Computed values

1. a-InGaZnO₄ (low density, 5.53 g/cc), O atom (bonded to 2 Ga and 1 Zn; 3.32 Å from the defect) at interstitial H (charge +1; as a hydroxyl; nearest metals Ga at 2.5 Å, In at 2.7 Å, In at 2.7 Å, In at 2.8 Å and Zn at 3.1 Å): LAK on r2SCAN geometries (remark: such values missed their lab check; a learned potential made the glass) quadrupole coupling C_Q of ¹⁷O -4.75 MHz